Computed values

* SnSiO4 (P21/c): DFT-PBE computed direct band gap 1.826 eV
* cristobalite-like BAsO4: PBE0@PBE computed direct band gap 7.496 eV
* ZrSiC2 (R3m, no. 160), +4.5% isotropic strain within the (0001) plane: GW (G0W0@PBEsol) computed direct band gap 1.652 eV
* cubic perovskite YAlO3 (Pm-3m): HSE03 computed direct band gap 4.770 eV
* Al5P4Bi (I-4, no. 82): revPBE+D3 computed direct band gap 1.498 eV
* CsKBrI (P4mm), +1% biaxial strain in the (100) plane: HSE06@PBE computed direct band gap 5.010 eV
* rhombohedral BaTiO3 (R3m), +2% biaxial strain in the (0001) plane, other dimensions held: GLLB-SC computed direct band gap 4.878 eV [measured: unstrained BaTiO3 (tetragonal, P4mm): smallest direct gap = 3.05 eV (single crystal, 298 K, from k^2 extrapolation, optical absorption edge)]
* HfTiCl8 (P2, no. 3), -1.5% [001] uniaxial strain: DFT-HSE06 computed direct band gap 3.746 eV
* SnGe2SiO8 (Pm), -3% uniaxial strain along [010]: PBE+D3 computed direct band gap 1.836 eV
* HfZrP2ICl, isolated sheet: optB88-vdW computed direct band gap 1.232 eV
* defect chalcopyrite CdGa2S4, -3% [100] uniaxial strain: DFT-PBE computed direct band gap 2.311 eV [measured: unstrained CdGa2S4 (thiogallate, I-4): smallest direct gap = 3.25 eV (300 K, forbidden transition, optical)]
* α-quartz GeO2 (P3221): PBE0 computed direct band gap 6.142 eV [measured: band gap = 6.6 eV (hexagonal, quartz type)]
* InY2AlN4 (P-4m2, no. 115), -1% [100] uniaxial strain: DFT-PBE computed direct band gap 0.846 eV
* In8Te3Se3S2 (Pm, no. 6), -1% isotropic strain within the (001) plane: PBE+D3(BJ) computed direct band gap 0.363 eV
* CaHBr (P4/nmm, no. 129), +2% isotropic strain within the (001) plane: GW (G0W0@PBE) computed direct band gap 5.994 eV
* β-SiC, +3% uniaxial deformation along [110], cell otherwise fixed: HSE06@PBE computed direct band gap 5.425 eV [measured: unstrained SiC (cubic, F-43m): smallest direct gap = 6.0 eV (300 K)]
* WMoS4, isolated sheet, biaxial in-plane strain ε = +0.75%: LDA (VWN) computed direct band gap 1.742 eV
* Al2PAs (R3m), at 2 GPa: HSE06@PBE computed direct band gap 3.002 eV
* HgCdSe2 (P3m1, no. 156): DFT-HSE06 computed direct band gap 0.194 eV
* Li6S2ClI (P4/mmm, no. 123): HSE06@PBE computed direct band gap 4.665 eV
* Cd5S3Se2 (R3m, no. 160): PBE0 computed direct band gap 2.292 eV
* Hf3ZrO8 (Cmmm): HSE06@PBE computed direct band gap 5.383 eV
* InGaTe2, isolated sheet: HSE03 computed direct band gap 1.994 eV
* PbSiP2 (R3m, no. 160), -0.8% isotropic strain within the (0001) plane: DFT-HSE06 computed direct band gap 1.748 eV